Calculated properties

According to r2SCAN with HSE06 band edges, Sr_Pb in macedonite (TiPbO3) (in the growth that favours it most, with chemical potentials relative to the elements of -4.52 eV for Sr and 0 eV for Pb) (remark: not checked against measurements) has a defect formation energy of the 0 charge state for E_F at the valence band edge of 0.11 eV and a formation energy for E_F in the middle of the band gap of 0.11 eV.
At the r2SCAN+rVV10 with HSE06 band edges level, N_i in 1T-HfS2 [P-3m1, No. 164] (in the growth that favours it most, with chemical potentials relative to the elements of -1.03 eV for N) (remark: a lower state may be missing; not checked against measurements) shows a defect formation energy of the +1 charge state for E_F at the valence band edge of 2.58 eV, a defect formation energy of the 0 charge state for E_F at the valence band edge of 2.79 eV, a defect formation energy of the -1 charge state for E_F at the valence band edge of 3.17 eV and a formation energy for E_F in the middle of the band gap of 2.25 eV.
At the r2SCAN+rVV10 with HSE06 band edges level, Bi_Zn in ZnTe (in the growth that favours it most, with chemical potentials relative to the elements of 0 eV for Bi and -0.62 eV for Zn) (remark: not checked against measurements) shows a defect formation energy of the +1 charge state for E_F at the valence band edge of 0.52 eV, a defect formation energy of the 0 charge state for E_F at the valence band edge of 2.02 eV, a defect formation energy of the -1 charge state for E_F at the valence band edge of 3.87 eV, a defect formation energy of the -2 charge state for E_F at the valence band edge of 6.27 eV, a defect formation energy of the -3 charge state for E_F at the valence band edge of 8.62 eV and a formation energy for E_F in the middle of the band gap of 1.68 eV.
At the r2SCAN with HSE06 band edges level, C_O in ZnO (in the growth that favours it most, with chemical potentials relative to the elements of 0 eV for C and -3.28 eV for O) (remark: an unsure finite-size correction; not checked against measurements) shows a defect formation energy of the +6 charge state for E_F at the valence band edge of -1.23 eV.
According to r2SCAN with HSE06 band edges + a polaron self-interaction correction, K_i in cubic CeO2 (in the growth that favours it most, with chemical potentials relative to the elements of -0.71 eV for K) (remark: a lower state may be missing; not checked against measurements) has a defect formation energy of the 0 charge state for E_F at the valence band edge of 3.99 eV.
According to r2SCAN with HSE06 band edges, Bi_Be in wurtzite BeO [P63mc, No. 186] (in the growth that favours it most, with chemical potentials relative to the elements of 0 eV for Bi and -3.81 eV for Be) (remark: not converged with the cell's size; an unsure finite-size correction; not checked against measurements) has a defect formation energy of the +3 charge state for E_F at the valence band edge of -0.23 eV, a defect formation energy of the +2 charge state for E_F at the valence band edge of 0.81 eV, a defect formation energy of the -3 charge state for E_F at the valence band edge of 32.04 eV and a defect formation energy of the -4 charge state for E_F at the valence band edge of 41.29 eV.
At the r2SCAN+rVV10 with HSE06 band edges level, I_Te in BiSbTe3 [P2/m, No. 10] (an ordered alloy, on the 2n site with 1 Sb + 2 Bi neighbours at a mean 3.04 Å, in the growth that favours it most, with chemical potentials relative to the elements of -1.06 eV for I and -0.22 eV for Te) (remark: an unsure finite-size correction; not checked against measurements) shows a defect formation energy of the +1 charge state for E_F at the valence band edge of 0.49 eV and a formation energy for E_F in the middle of the band gap of 0.79 eV.
At the HSE06 hybrid DFT level, Ir_Ga in β-Ga2O3 [C2/m, No. 12] (on the 4i site with 6 O neighbours at a mean 2.00 Å, with the pure elements as reservoirs) (remark: a hybrid suits this metal reservoir poorly; not checked against measurements) shows a defect formation energy of the +2 charge state for E_F at the valence band edge of 0.13 eV.
According to r2SCAN+rVV10 with HSE06 band edges, Ru_Ge in Ge4SeS3 [P-1, No. 2] (an ordered alloy, on the 2i site with 3 S neighbours at a mean 2.44 Å, in the growth that favours it most, with chemical potentials relative to the elements of -1.02 eV for Ru and 0 eV for Ge) (remark: not checked against measurements) has a defect formation energy of the +1 charge state for E_F at the valence band edge of 2.44 eV, a defect formation energy of the 0 charge state for E_F at the valence band edge of 1.58 eV, a defect formation energy of the -1 charge state for E_F at the valence band edge of 2.60 eV, a defect formation energy of the -2 charge state for E_F at the valence band edge of 3.80 eV and a formation energy for E_F in the middle of the band gap of 1.58 eV.
According to r2SCAN with HSE06 band edges, Pd on Al's site in zinc-blende AlP [F-43m] (in the growth that favours it most, with chemical potentials relative to the elements of -0.74 eV for Pd and -1.12 eV for Al) (remark: not checked against measurements) has a defect formation energy of the +1 charge state for E_F at the valence band edge of 1.88 eV, a defect formation energy of the 0 charge state for E_F at the valence band edge of 2.56 eV, a defect formation energy of the -1 charge state for E_F at the valence band edge of 3.79 eV, a defect formation energy of the -2 charge state for E_F at the valence band edge of 5.89 eV and a formation energy for E_F in the middle of the band gap of 2.56 eV.
According to HSE06 hybrid DFT, Pd_Ti in anatase TiO2 (with the pure elements as reservoirs) (remark: a hybrid suits this metal reservoir poorly; not checked against measurements) has a defect formation energy of the +1 charge state for E_F at the valence band edge of 9.02 eV, a defect formation energy of the -1 charge state for E_F at the valence band edge of 12.24 eV, a defect formation energy of the -2 charge state for E_F at the valence band edge of 15.31 eV and a defect formation energy of the -3 charge state for E_F at the valence band edge of 18.77 eV.
At the r2SCAN with HSE06 band edges level, C_S in Zn4SeS3 [P-43m, No. 215] (an ordered alloy, in the growth that favours it most, with chemical potentials relative to the elements of 0 eV for C and -1.97 eV for S) (remark: the defect may not keep this charge in a larger cell; an unsure finite-size correction; not checked against measurements) shows a defect formation energy of the +4 charge state for E_F at the valence band edge of 3.56 eV.